First-principles data

Crystal	Symmetry	System	Functional	Remark	Result
tetragonal V₃B₂	P4/mbm, no. 127	-	r2SCAN with spin–orbit coupling	not checked against measurements	ρ₀λ product along a (constant mean free path approximation) 17.0 ×10⁻¹⁶ Ω m²; product of bulk resistivity and electron mean free path for current along c, with constant mean free path 10.0 ×10⁻¹⁶ Ω m²; ρλ averaged over directions at constant λ 13.8 ×10⁻¹⁶ Ω m²
orthorhombic TiNiSi	Pnma	r2SCAN structure, axes b < a < c	r2SCAN	-	ρ₀λ product along a (constant mean free path approximation) 139 ×10⁻¹⁶ Ω m²; resistivity–mean free path product for transport along b, constant-λ approximation 80.8 ×10⁻¹⁶ Ω m²; product of bulk resistivity and electron mean free path for current along c, with constant mean free path 132 ×10⁻¹⁶ Ω m²; product of bulk resistivity and electron mean free path ρ_0λ (constant λ, conductivity averaged over directions) 111 ×10⁻¹⁶ Ω m²
ullmannite NiSbS	-	r2SCAN-relaxed structure	PBEsol	-	ρ₀λ figure of merit in the constant-mean-free-path approximation 26.3 ×10⁻¹⁶ Ω m²
AgCdSb	F-43m	r2SCAN structure	HSE06	without dispersion, so weakly bound layers or chains may lie too far apart	ρ₀λ figure of merit in the constant-mean-free-path approximation 19.2 ×10⁻¹⁶ Ω m²
hexagonal La₅RuPb₃	P6₃/mcm, no. 193	r2SCAN-relaxed structure	LAK	-	ρ₀λ product along a (constant mean free path approximation) 71.3 ×10⁻¹⁶ Ω m²; product of bulk resistivity and electron mean free path for current along c, with constant mean free path 20.3 ×10⁻¹⁶ Ω m²; product of bulk resistivity and electron mean free path ρ_0λ (constant λ, conductivity averaged over directions) 38.8 ×10⁻¹⁶ Ω m²
cubic La₄CoCd	F-43m, no. 216	r2SCAN-relaxed structure	r2SCAN with spin–orbit coupling	-	ρ₀λ figure of merit in the constant-mean-free-path approximation 46.5 ×10⁻¹⁶ Ω m²
tetragonal LaIr₂Ge₂	P4/nmm, no. 129	r2SCAN-relaxed structure	HSE06	-	ρ₀λ product along a (constant mean free path approximation) 12.2 ×10⁻¹⁶ Ω m²; product of bulk resistivity and electron mean free path for current along c, with constant mean free path 55.7 ×10⁻¹⁶ Ω m²; product of bulk resistivity and electron mean free path ρ_0λ (constant λ, conductivity averaged over directions) 16.5 ×10⁻¹⁶ Ω m²
half-Heusler MgNiBi	-	-	RPBE	not checked against measurements	ρ₀λ figure of merit in the constant-mean-free-path approximation 12.5 ×10⁻¹⁶ Ω m²
SnNbS2	P63/mmc	r2SCAN structure	r2SCAN with spin–orbit coupling	-	ρ₀λ product along a (constant mean free path approximation) 17.7 ×10⁻¹⁶ Ω m²; product of bulk resistivity and electron mean free path for current along c, with constant mean free path 73.3 ×10⁻¹⁶ Ω m²; product of bulk resistivity and electron mean free path ρ_0λ (constant λ, conductivity averaged over directions) 23.7 ×10⁻¹⁶ Ω m²
B2 PdCu	-	r2SCAN-relaxed structure	PBEsol	-	ρ₀λ figure of merit in the constant-mean-free-path approximation 8.87 ×10⁻¹⁶ Ω m²
tetragonal LaRu₂Ge₂	I4/mmm, no. 139	r2SCAN-relaxed structure	r2SCAN with spin–orbit coupling	-	ρ₀λ product along a (constant mean free path approximation) 26.8 ×10⁻¹⁶ Ω m²; product of bulk resistivity and electron mean free path for current along c, with constant mean free path 10.7 ×10⁻¹⁶ Ω m²; product of bulk resistivity and electron mean free path ρ_0λ (constant λ, conductivity averaged over directions) 17.8 ×10⁻¹⁶ Ω m²
orthorhombic Ru₂Si	Pnma, no. 62	crystal structure from r2SCAN, cell edges b, a, c in order of increasing length	LAK	-	ρ₀λ product along a (constant mean free path approximation) 16.4 ×10⁻¹⁶ Ω m²; resistivity–mean free path product for transport along b, constant-λ approximation 8.98 ×10⁻¹⁶ Ω m²; product of bulk resistivity and electron mean free path for current along c, with constant mean free path 14.4 ×10⁻¹⁶ Ω m²; product of bulk resistivity and electron mean free path ρ_0λ (constant λ, conductivity averaged over directions) 12.4 ×10⁻¹⁶ Ω m²
AuCu3-type YIn3	Pm-3m	-	TASK	not checked against measurements	ρ₀λ figure of merit in the constant-mean-free-path approximation 11.1 ×10⁻¹⁶ Ω m²
PtIn2	Fm-3m	-	LAK	not checked against measurements	ρ₀λ figure of merit in the constant-mean-free-path approximation 9.57 ×10⁻¹⁶ Ω m²
ε-NiIn	-	-	PBEsol	not checked against measurements	ρ₀λ product along a (constant mean free path approximation) 30.3 ×10⁻¹⁶ Ω m²; product of bulk resistivity and electron mean free path for current along c, with constant mean free path 6.04 ×10⁻¹⁶ Ω m²; ρλ averaged over directions at constant λ 12.9 ×10⁻¹⁶ Ω m²
hexagonal NbAu₂	P6/mmm, no. 191	-	r2SCAN with spin–orbit coupling	not checked against measurements; the phonons aren't converged; the lattice has imaginary phonons at 295 K in one or more functionals	ρ₀λ product along a (constant mean free path approximation) 32.2 ×10⁻¹⁶ Ω m²; product of bulk resistivity and electron mean free path for current along c, with constant mean free path 9.22 ×10⁻¹⁶ Ω m²; ρλ averaged over directions at constant λ 17.6 ×10⁻¹⁶ Ω m²
cubic LiMgPdSn	F-43m, no. 216	r2SCAN-relaxed structure	HSE06	-	ρ₀λ figure of merit in the constant-mean-free-path approximation 12.0 ×10⁻¹⁶ Ω m²
tetragonal NiGa₅	I4/mcm, no. 140	r2SCAN-relaxed structure	r2SCAN	-	ρ₀λ product along a (constant mean free path approximation) 28.0 ×10⁻¹⁶ Ω m²; product of bulk resistivity and electron mean free path for current along c, with constant mean free path 10.8 ×10⁻¹⁶ Ω m²; product of bulk resistivity and electron mean free path ρ_0λ (constant λ, conductivity averaged over directions) 18.3 ×10⁻¹⁶ Ω m²
hexagonal Ca₂Ni₁₂As₇	P-6, no. 174	r2SCAN-relaxed structure	r2SCAN with spin–orbit coupling	-	ρ₀λ product along a (constant mean free path approximation) 29.8 ×10⁻¹⁶ Ω m²; product of bulk resistivity and electron mean free path for current along c, with constant mean free path 10.1 ×10⁻¹⁶ Ω m²; product of bulk resistivity and electron mean free path ρ_0λ (constant λ, conductivity averaged over directions) 18.1 ×10⁻¹⁶ Ω m²
tetragonal Y₅Ni₂Bi	I4/mcm, no. 140	r2SCAN-relaxed structure	PBEsol	-	ρ₀λ product along a (constant mean free path approximation) 27.6 ×10⁻¹⁶ Ω m²; product of bulk resistivity and electron mean free path for current along c, with constant mean free path 25.1 ×10⁻¹⁶ Ω m²; product of bulk resistivity and electron mean free path ρ_0λ (constant λ, conductivity averaged over directions) 26.7 ×10⁻¹⁶ Ω m²
cubic ScCu₄Sn	F-43m, no. 216	r2SCAN-relaxed structure	r2SCAN with spin–orbit coupling	the lattice has imaginary phonons at 295 K in one or more functionals	ρ₀λ figure of merit in the constant-mean-free-path approximation 12.5 ×10⁻¹⁶ Ω m²
LaPd2Si2	I4/mmm	-	r2SCAN with spin–orbit coupling	not checked against measurements	ρ₀λ product along a (constant mean free path approximation) 15.5 ×10⁻¹⁶ Ω m²; product of bulk resistivity and electron mean free path for current along c, with constant mean free path 8.69 ×10⁻¹⁶ Ω m²; ρλ averaged over directions at constant λ 12.3 ×10⁻¹⁶ Ω m²
tetragonal SrMgIn₃	I-4m2, no. 119	r2SCAN-relaxed structure	PBEsol	-	ρ₀λ product along a (constant mean free path approximation) 20.1 ×10⁻¹⁶ Ω m²; product of bulk resistivity and electron mean free path for current along c, with constant mean free path 39.2 ×10⁻¹⁶ Ω m²; product of bulk resistivity and electron mean free path ρ_0λ (constant λ, conductivity averaged over directions) 24.0 ×10⁻¹⁶ Ω m²
filled skutterudite LaOs₄P₁₂	-	r2SCAN-relaxed structure	LAK	-	ρ₀λ figure of merit in the constant-mean-free-path approximation 42.9 ×10⁻¹⁶ Ω m²
B2 AuZn	Pm-3m, no. 221	-	TASK	not checked against measurements; the lattice has imaginary phonons at 295 K in one or more functionals	ρ₀λ figure of merit in the constant-mean-free-path approximation 8.33 ×10⁻¹⁶ Ω m²
Rh2As	Fm-3m	-	RPBE	not checked against measurements	ρ₀λ figure of merit in the constant-mean-free-path approximation 10.6 ×10⁻¹⁶ Ω m²
hexagonal Li₂Pd	P6/mmm, no. 191	-	RPBE	not checked against measurements; the phonons aren't converged; the lattice has imaginary phonons at 295 K in one or more functionals	ρ₀λ product along a (constant mean free path approximation) 21.0 ×10⁻¹⁶ Ω m²; product of bulk resistivity and electron mean free path for current along c, with constant mean free path 7.70 ×10⁻¹⁶ Ω m²; ρλ averaged over directions at constant λ 13.3 ×10⁻¹⁶ Ω m²
tetragonal ZrNi₂Al₅	I4/mmm, no. 139	-	r2SCAN	not checked against measurements	ρ₀λ product along a (constant mean free path approximation) 13.3 ×10⁻¹⁶ Ω m²; product of bulk resistivity and electron mean free path for current along c, with constant mean free path 34.0 ×10⁻¹⁶ Ω m²; ρλ averaged over directions at constant λ 16.7 ×10⁻¹⁶ Ω m²
filled skutterudite LaRu₄Sb₁₂	-	r2SCAN-relaxed structure	HSE06	-	ρ₀λ figure of merit in the constant-mean-free-path approximation 40.6 ×10⁻¹⁶ Ω m²
orthorhombic BaNi₂Si₂	Cmcm, no. 63	crystal structure from r2SCAN, cell edges b, a, c in order of increasing length	r2SCAN with spin–orbit coupling	-	ρ₀λ product along a (constant mean free path approximation) 26.9 ×10⁻¹⁶ Ω m²; resistivity–mean free path product for transport along b, constant-λ approximation 23.4 ×10⁻¹⁶ Ω m²; product of bulk resistivity and electron mean free path for current along c, with constant mean free path 24.0 ×10⁻¹⁶ Ω m²; product of bulk resistivity and electron mean free path ρ_0λ (constant λ, conductivity averaged over directions) 24.7 ×10⁻¹⁶ Ω m²
cubic LaRu₄P₁₂	Im-3, no. 204	r2SCAN-relaxed structure	PBEsol	-	ρ₀λ figure of merit in the constant-mean-free-path approximation 49.2 ×10⁻¹⁶ Ω m²
orthorhombic NiPd₂Te₂	Ibam, no. 72	r2SCAN cell and atomic positions, with b > a > c	HSE06	-	ρ₀λ product along a (constant mean free path approximation) 18.6 ×10⁻¹⁶ Ω m²; resistivity–mean free path product for transport along b, constant-λ approximation 15.3 ×10⁻¹⁶ Ω m²; product of bulk resistivity and electron mean free path for current along c, with constant mean free path 18.5 ×10⁻¹⁶ Ω m²; product of bulk resistivity and electron mean free path ρ_0λ (constant λ, conductivity averaged over directions) 17.3 ×10⁻¹⁶ Ω m²